First-principles data

- reaction AlH2(Me-amd)* → AlH(Me-amd)* + H* on Al/Ir-terminated IrAl(110), Me-amd: N,N'-dimethylacetamidinate: harmonic transition-state theory on r2SCAN+rVV10//rev-vdW-DF2 (remark: the same calculation in rev-vdW-DF2 missed its lab check on barriers; a bond is so stretched that an adsorbate may be little more than its pieces) log10 kf(200 °C) in s⁻¹ 11.9, log10 kf(300 °C) in s⁻¹ 12.1, log10 kf(400 °C) in s⁻¹ 12.3, log10 of the site-normalized backward rate constant in s⁻¹ at unit coverages, 300 °C 10.4
- the reaction Ni(tmeda)Cl2* → Ni(CH3N(CH2)CH2CH2N(CH3)CH3)Cl2* + H* on Al/Ni-terminated NiAl(110), tmeda: tetramethylethylenediamine: harmonic transition-state theory on optB88-vdW//rev-vdW-DF2 (remark: the same calculation in rev-vdW-DF2 missed its lab check on barriers; the barrier may be too low, as DFT didn't follow the whole path) log10 kf(200 °C) in s⁻¹ -1.1, log10 kf(300 °C) in s⁻¹ 1.3, log10 kf(400 °C) in s⁻¹ 3.0, log10 of the site-normalized backward rate constant in s⁻¹ at unit coverages, 300 °C -0.7, reactive sticking coefficient at 300 °C (log10) -0.5
- *CH3C(CH)N → *CH3C(C)N + *H over Mo(321): harmonic transition-state theory on r2SCAN+rVV10//rev-vdW-DF2 (remark: the same calculation in rev-vdW-DF2 missed its lab check on barriers) log10 kf(200 °C) in s⁻¹ 6.3, log10 kf(300 °C) in s⁻¹ 7.5, log10 kf(400 °C) in s⁻¹ 8.3, log10 of the site-normalized backward rate constant in s⁻¹ at unit coverages, 300 °C 3.3
- AlH2(CH3)(ads) → AlH(CH3)(ads) + H(ads) on Al-terminated Al3Ta(110): harmonic transition-state theory on optB88-vdW//rev-vdW-DF2 (remark: the same calculation in rev-vdW-DF2 missed its lab check on barriers) log10 kf(200 °C) in s⁻¹ 6.1, log10 kf(300 °C) in s⁻¹ 7.5, log10 kf(400 °C) in s⁻¹ 8.5, reactive sticking coefficient at 300 °C (log10) 0.0
- the reaction CH4* → CH3* + H* on Rh(111) precovered with 4.0 CH per nm², 1.01 nm² cell: harmonic transition-state theory on rev-vdW-DF2 (remark: this method missed its lab check on clean surfaces' barriers) log10 kf(200 °C) in s⁻¹ 5.3, log10 kf(300 °C) in s⁻¹ 6.3, log10 kf(400 °C) in s⁻¹ 6.9, log10 of the site-normalized backward rate constant in s⁻¹ at unit coverages, 300 °C 8.6, log10 γ (reaction probability per gas-phase collision with the surface, no blocking by the layer, 300 °C) -4.8
- the reaction CH3NH* → CH3N* + H* on Ru(10-11): harmonic transition-state theory on r2SCAN+rVV10//rev-vdW-DF2 (remark: the same calculation in rev-vdW-DF2 missed its lab check on barriers) log10 kf(200 °C) in s⁻¹ 7.5, log10 kf(300 °C) in s⁻¹ 8.5, log10 kf(400 °C) in s⁻¹ 9.3, log10 of the site-normalized backward rate constant in s⁻¹ at unit coverages, 300 °C -0.3
- the reaction CH3CH2CH2* → CH3CH2CH* + H* on Ir(211): harmonic transition-state theory on r2SCAN+rVV10//rev-vdW-DF2 (remark: the same calculation in rev-vdW-DF2 missed its lab check on barriers) log10 kf(200 °C) in s⁻¹ 12.8, log10 kf(300 °C) in s⁻¹ 12.9, log10 kf(400 °C) in s⁻¹ 13.0, log10 of the site-normalized backward rate constant in s⁻¹ at unit coverages, 300 °C 7.4
- CH2CH* → CH2* + CH* on Al-terminated θ-CuAl2(001): harmonic transition-state theory on RPBE//rev-vdW-DF2 log10 kf(200 °C) in s⁻¹ -3.0, log10 kf(300 °C) in s⁻¹ -0.1, log10 kf(400 °C) in s⁻¹ 1.9, log10 of the site-normalized backward rate constant in s⁻¹ at unit coverages, 300 °C -4.1
- reaction Ni(Cp)* → Ni(cyclo[CCHCHCHCH])* + H* on Ni(111): harmonic transition-state theory on rev-vdW-DF2 (remark: this method missed its lab check on barriers; the barrier may be too low, as DFT didn't follow the whole path) log10 kf(200 °C) in s⁻¹ 7.8, log10 kf(300 °C) in s⁻¹ 8.6, log10 kf(400 °C) in s⁻¹ 9.1, log10 of the site-normalized backward rate constant in s⁻¹ at unit coverages, 300 °C 8.3
- scission of surface-bound CH3CH into surface-bound CH3 and CH on the Al/Rh termination of RhAl(110): harmonic transition-state theory on optB88-vdW//rev-vdW-DF2 (remark: the same calculation in rev-vdW-DF2 missed its lab check on barriers) log10 kf(200 °C) in s⁻¹ -0.3, log10 kf(300 °C) in s⁻¹ 2.1, log10 kf(400 °C) in s⁻¹ 3.8, log10 of the site-normalized backward rate constant in s⁻¹ at unit coverages, 300 °C 4.8
- MoO2(NH2)Cl2* → MoO2(HCl)(NH)Cl* on the Mo/N-terminated β-Mo2N(001) surface: harmonic transition-state theory on r2SCAN+rVV10//rev-vdW-DF2 (remark: the same calculation in rev-vdW-DF2 missed its lab check on barriers) log10 kf(200 °C) in s⁻¹ -1.7, log10 kf(300 °C) in s⁻¹ 0.9, log10 kf(400 °C) in s⁻¹ 2.8, log₁₀ of the backward rate constant kb (s⁻¹) at 300 °C 11.4
- hydrogen transfer from adsorbed SiH2Cl2 to the Si-terminated HfSi(210) surface (b < c < a setting) to form adsorbed SiHCl2: harmonic transition-state theory on r2SCAN+rVV10//rev-vdW-DF2 (remark: the same calculation in rev-vdW-DF2 missed its lab check on barriers; it probably has a faster way to split) log10 kf(200 °C) in s⁻¹ 11.4, log10 kf(300 °C) in s⁻¹ 11.7, log10 kf(400 °C) in s⁻¹ 11.9, log10 of the site-normalized backward rate constant in s⁻¹ at unit coverages, 300 °C 10.1, reactive sticking coefficient at 300 °C (log10) 0.0
- reaction Al(CH3CH(CH2)CH3)2(EtCp)* → Al(CH3CH(CH2)CH3)(EtCp)* + CH3CH(CH2)CH3* on Al/Co-terminated CoAl(110): harmonic transition-state theory on optB88-vdW//rev-vdW-DF2 (remark: the same calculation in rev-vdW-DF2 missed its lab check on barriers; the program warned about an electronic state) log10 kf(200 °C) in s⁻¹ 9.2, log10 kf(300 °C) in s⁻¹ 9.8, log10 kf(400 °C) in s⁻¹ 10.2, log10 of the site-normalized backward rate constant in s⁻¹ at unit coverages, 300 °C 5.4, reactive sticking coefficient at 300 °C (log10) 0.0
- the reaction W(CH3)F5* + H* → WF5* + CH4* on W(110): harmonic transition-state theory on r2SCAN+rVV10//rev-vdW-DF2 (remark: the same calculation in rev-vdW-DF2 missed its lab check on barriers; only an estimate, as no saddle converged) log10 of the forward rate constant in site⁻¹ s⁻¹ at 200 °C and unit coverages 12.6, log10 of the forward rate constant in site⁻¹ s⁻¹ at 300 °C and unit coverages 12.8, log10 of the forward rate constant in site⁻¹ s⁻¹ at 400 °C and unit coverages 13.0, log10 of the site-normalized backward rate constant in s⁻¹ at unit coverages, 300 °C 5.3
- CH2C* → CHC* + H* on Hf/N-terminated HfN(100): harmonic transition-state theory on rev-vdW-DF2 (remark: this method missed its lab check on barriers; the program warned about an electronic state) log10 kf(200 °C) in s⁻¹ 10.4, log10 kf(300 °C) in s⁻¹ 11.0, log10 kf(400 °C) in s⁻¹ 11.3, log10 of the site-normalized backward rate constant in s⁻¹ at unit coverages, 300 °C 7.2
- CH3NCC(CH2)O* → CH3NC* + CH2CO* on Ni-terminated δ-Ni2Si(100) (b < a < c): harmonic transition-state theory on rev-vdW-DF2 (remark: this method missed its lab check on barriers) log10 kf(200 °C) in s⁻¹ 4.4, log10 kf(300 °C) in s⁻¹ 6.3, log10 kf(400 °C) in s⁻¹ 7.6, log10 of the site-normalized backward rate constant in s⁻¹ at unit coverages, 300 °C 5.6
- the reaction Ni(CH2CHCH2)* → Ni* + CH2CHCH2* on Si-terminated NiSi2(111): harmonic transition-state theory on optB88-vdW//rev-vdW-DF2 (remark: the same calculation in rev-vdW-DF2 missed its lab check on barriers; the saddle is mainly another motion than the bond's breaking) log10 kf(200 °C) in s⁻¹ 4.0, log10 kf(300 °C) in s⁻¹ 5.5, log10 kf(400 °C) in s⁻¹ 6.5, log10 of the site-normalized backward rate constant in s⁻¹ at unit coverages, 300 °C 8.5
- reaction of adsorbed IrF6 with adsorbed SiCl3 to give adsorbed IrF5 and SiCl3F on silicon-terminated IrSi(011) (lattice constants b < a < c): harmonic transition-state theory on RPBE//rev-vdW-DF2 (remark: only an estimate, as no saddle converged; further bonds break past the saddle) log10 of the forward rate constant in site⁻¹ s⁻¹ at 200 °C and unit coverages 5.6, log10 of the forward rate constant in site⁻¹ s⁻¹ at 300 °C and unit coverages 6.7, log10 of the forward rate constant in site⁻¹ s⁻¹ at 400 °C and unit coverages 7.5, log10 of the site-normalized backward rate constant in s⁻¹ at unit coverages, 300 °C -3.4
- CH2CC* → CHCC* + H* step on the Si-terminated PtSi(011) slab (axes b < a < c): harmonic transition-state theory on optB88-vdW//rev-vdW-DF2 (remark: the same calculation in rev-vdW-DF2 missed its lab check on barriers; the barrier may be too low, as DFT didn't follow the whole path) log10 kf(200 °C) in s⁻¹ -4.3, log10 kf(300 °C) in s⁻¹ -1.3, log10 kf(400 °C) in s⁻¹ 0.8, log10 of the site-normalized backward rate constant in s⁻¹ at unit coverages, 300 °C 3.9
- Ru(CH3C(CH2)C(CH2)CH2)(CO)3* → Ru(CO)3* + CH3C(CH2)C(CH2)CH2* on the Al-terminated RuAl(100) surface: harmonic transition-state theory on optB88-vdW//rev-vdW-DF2 (remark: the same calculation in rev-vdW-DF2 missed its lab check on barriers) log10 kf(200 °C) in s⁻¹ 12.6, log10 kf(300 °C) in s⁻¹ 12.7, log10 kf(400 °C) in s⁻¹ 12.7, log10 of the site-normalized backward rate constant in s⁻¹ at unit coverages, 300 °C -0.2
- scission of surface-bound CH2OH into surface-bound CH2 and OH on the Si/Ti termination of Ti5Si3(0001): harmonic transition-state theory on optB88-vdW//rev-vdW-DF2 (remark: the same calculation in rev-vdW-DF2 missed its lab check on barriers; the program warned about an electronic state) log10 kf(200 °C) in s⁻¹ 12.3, log10 kf(300 °C) in s⁻¹ 12.5, log10 kf(400 °C) in s⁻¹ 12.6
- scission of surface-bound CH2NH2 into surface-bound CH2 and NH2 on the Co/Si termination of CoSi(100): harmonic transition-state theory on RPBE//rev-vdW-DF2 log10 kf(200 °C) in s⁻¹ 4.1, log10 kf(300 °C) in s⁻¹ 5.9, log10 kf(400 °C) in s⁻¹ 7.1, log10 of the site-normalized backward rate constant in s⁻¹ at unit coverages, 300 °C 2.0
- the reaction C2* → 2 C* on Co/Si-terminated CoSi2(110): harmonic transition-state theory on optB88-vdW//rev-vdW-DF2 (remark: the same calculation in rev-vdW-DF2 missed its lab check on barriers; the surface itself rearranges) log10 kf(200 °C) in s⁻¹ -3.1, log10 kf(300 °C) in s⁻¹ -0.3, log10 kf(400 °C) in s⁻¹ 1.7, log10 of the site-normalized backward rate constant in s⁻¹ at unit coverages, 300 °C 5.7
- the reaction CH3C* → CH3* + C* on Si-terminated tetragonal MoSi2(112): harmonic transition-state theory on RPBE//rev-vdW-DF2 log10 kf(200 °C) in s⁻¹ -11.0, log10 kf(300 °C) in s⁻¹ -6.7, log10 kf(400 °C) in s⁻¹ -3.6